Simulation summary

Compound  Case  Method  Remark  Reactant E_ad (negative for exothermic adsorption) [eV]  Reaction energy from separated reactants to separated products [eV]  E(adsorbed products before desorption) − E(separated reactants) [eV]  Desorption energy of the gaseous byproduct [eV]
(101)-oriented alpha-cristobalite SiO2 with a silanol number of 4.9 OH/nm2 (all single silanols)  reaction O-H* + SiHMe3 → O-SiMe3* + H2 (first ligand exchange), 1.63 nm² cell  r²SCAN+rVV10  not checked against measurements  -0.43  -1.37  -1.44  0.07